With DFT-r2SCAN, we obtain for the (11-21) surface of Hf2Mn3Si (P63/mmc) an E_surf of 2.20 J/m^2. With DFT-r2SCAN, we obtain for the (001) surface of Na3BP2O8 (C2/c) (same facet, different termination) (remark: may be polar) an E_surf of 0.99 J/m^2. Calculations on the (11-20) surface of bismuth manganite (BiMnO3) (P6_3cm) with r2SCAN+rVV10 yield an E_surf of 0.48 J/m^2. Calculations on the (001) surface of Sc2GeSb2S8 (C2/m) with r2SCAN+rVV10 yield an E_surf of 0.16 J/m^2. Calculations on the (0001) surface of Mn3Pd (P63/mmc) with DFT-r2SCAN yield an E_surf of 1.53 J/m^2. Calculations on the (101) surface of ErFeC (P4_2/mmc) with DFT-r2SCAN yield an E_surf of 1.81 J/m^2. Calculations on the (11-24) surface of beta-berlinite (aluminium phosphate) with DFT-r2SCAN yield an E_surf of 1.30 J/m^2. With DFT-r2SCAN, we obtain for the (101) surface of Zr2TiN2 (C2/m) an E_surf of 1.92 J/m^2. With r2SCAN+rVV10, we obtain for the (310) surface of Tl2SeS (P4/mbm) an E_surf of 0.39 J/m^2. With DFT-r2SCAN, we obtain for the (311) surface of tribarium tungstate (Ba3WO6) (Fm-3m) an E_surf of 0.41 J/m^2. With DFT-r2SCAN, we obtain for the (11-2) surface of Tm3B49C7 (P1) an E_surf of 2.63 J/m^2. With DFT-r2SCAN, we obtain for the (10-14) surface of Al3CrO6 (R-3) an E_surf of 1.83 J/m^2. With DFT-r2SCAN, we obtain for the (102) surface of LiCd2AlTe4 (I-4) an E_surf of 0.33 J/m^2. With r2SCAN+rVV10, we obtain for the (10-13) surface of 1T-molybdenum disulphide (P-3m1) (remark: perhaps lowered by a distortion) an E_surf of 0.29 J/m^2. Calculations on the (101) surface of Mo3Cr (P4/nmm) with DFT-r2SCAN yield an E_surf of 3.10 J/m^2. With DFT-r2SCAN, we obtain for the (010) surface of HfZn3 (Cmcm) an E_surf of 1.50 J/m^2. Calculations on the (110) surface of Tl3In2O5(OH)5 (Pmn21) with r2SCAN+rVV10 yield an E_surf of 0.97 J/m^2. With r2SCAN+rVV10, we obtain for the (10-14) surface of CuCr2S3Br (R-3m) an E_surf of 1.05 J/m^2. Calculations on the (013) surface of ZnGa2S4 (Imma) with DFT-r2SCAN (remark: perhaps lowered by a distortion) yield an E_surf of 0.10 J/m^2. Calculations on the (001) surface of Ag2Th2N2TeSe (P4mm) with DFT-r2SCAN (remark: may be polar) yield an E_surf of 1.39 J/m^2. Calculations on the (112) surface of WReCo2B2 (Pmn21) (no spin) with DFT-r2SCAN yield an E_surf of 3.23 J/m^2. Calculations on the (010) surface of MnRu3 (Pmmn) with DFT-r2SCAN yield an E_surf of 2.43 J/m^2. With r2SCAN+rVV10, we obtain for the (211) surface of La3GdO (Pm-3m) an E_surf of 1.09 J/m^2. With DFT-r2SCAN, we obtain for the (01-13) surface of RbK5Si6B18 (P3m1) (remark: may be polar) an E_surf of 1.41 J/m^2.